Simulation summary

hybrid DFT (HSE06) predicts that Ba₃Ag₇In₂ [R3̄m, no. 166] (remark: doubtful: it includes the strain energy of another functional's geometry) has a formation energy of -0.18 eV per atom.
DFT-PBEsol predicts that a Zr-for-Hf substitution (14-fold site) in Hf₃Ru₄Al [R3̄m, no. 166] (1 in 12) has a density of states within about 0.4 eV of the Fermi level of 0.408 states/eV per atom.